With r²SCAN with HSE06 band edges, we obtain for Ga on Ti's site in anatase TiO2 in I41/amd a number of unpaired electrons per defect of charge +3 of 0.00, a number of unpaired electrons per defect of charge +2 of 1, a number of unpaired electrons per defect of charge +1 of 0.00 and a number of unpaired electrons per defect of charge -1 of 0.00.
With r²SCAN+rVV10 with HSE06 band edges, we obtain for a Cu vacancy defect (VCu) in copper(I) tetrabromoaluminate in #112 (remark: further charges may be stable) a number of unpaired electrons per defect of charge 0 of 1 and a number of unpaired electrons per defect of charge -1 of 0.00.
With r²SCAN+rVV10 with HSE06 band edges, we obtain for C on the Sb site (CSb) in ordered Ba1.5Sr1.5SbN in #194 (site at 0 0 0, multiplicity 2, Wyckoff letter a) a number of unpaired electrons per defect of charge +1 of 2, a number of unpaired electrons per defect of charge 0 of 1 and a number of unpaired electrons per defect of charge -1 of 0.00.
Calculations on Co on the Sc site (CoSc) in Cu2ScGaO4 in #164 with r²SCAN with HSE06 band edges yield a number of unpaired electrons per defect of charge 0 of 0.00 and a number of unpaired electrons per defect of charge -1 of 3.
With r²SCAN+rVV10 with HSE06 band edges, we obtain for the Se self-interstitial (Se_i) in Li2SnSe3 in #9 a number of unpaired electrons per defect of charge +2 of 0.00, a number of unpaired electrons per defect of charge +1 of 1, a number of unpaired electrons per defect of charge 0 of 0.00 and a number of unpaired electrons per defect of charge -2 of 0.00.
Calculations on a Sc vacancy defect (VSc) in 3R-AgScO2 with r²SCAN with HSE06 band edges (remark: further charges may be stable) yield a number of unpaired electrons per defect of charge -2 of 1 and a number of unpaired electrons per defect of charge -3 of 0.00.
With r²SCAN+rVV10 with HSE06 band edges, we obtain for N on the O site (NO) in antimony phosphate in #11 (Wyckoff position 2e at (0.83, 0.25, 0.33)) a number of unpaired electrons per defect of charge +1 of 0.00, a number of unpaired electrons per defect of charge 0 of 1 and a number of unpaired electrons per defect of charge -1 of 0.00.
Calculations on F on the Se site (FSe) in bulk Janus 2H-molybdenum sulfide selenide with r²SCAN+rVV10 with HSE06 band edges yield a number of unpaired electrons per defect of charge +1 of 0.00, a number of unpaired electrons per defect of charge 0 of 1 and a number of unpaired electrons per defect of charge -1 of 0.00.